Computed values

| crystal | case | theory | remark | charge-state transition level (-1/-2) under the CBM [eV] |
|---|---|---|---|---|
| molecular O<sub>2</sub> at an interstitial site in a-InGaZnO<sub>4</sub> generated with a cooling rate of 3 K/ps | next to a cavity, relaxed structure at charge 0: triplet O<sub>2</sub> bound to Zn through one O at 2.43 Å, second O not metal-bound | HSE06 (relaxed in HSE06) | a learned potential made the glass; not checked against measurements, and a related check on crystals missed; one site in one model | 0.61 |